Computed values

freestanding Hf$_{0.5}$Zr$_{0.5}$O$_2$ membrane with (011) faces and 8 cation layers, derived from the monoclinic P21/c polymorph, alternate-plane Hf/Zr ordering, 1 O_ads (peroxo) per 38 Å² on each side | r2SCAN+rVV10 (remark: not checked against measurements) | mean bond length of peroxide O bound to 3 cations (at the face with the higher vacuum level): 2.31 Å | mean Bader charge of peroxide O bound to 3 cations (at the face with the higher vacuum level): -0.76 e